[GGA-PBEsol] orthorhombic TaNi3Cu3Ga (Pmmm), [100] axis strained uniaxially by -2.4%: D(E) averaged from about 0.2 eV below to about 0.2 eV above EF = 1.049 states/eV per atom, strain energy Es = 1.613 meV per atom
[GGA-PBEsol] hexagonal NbW2CN2 (P-6m2), [0001] axis strained uniaxially by -1.2%: D(E) averaged from about 0.2 eV below to about 0.2 eV above EF = 0.275 states/eV per atom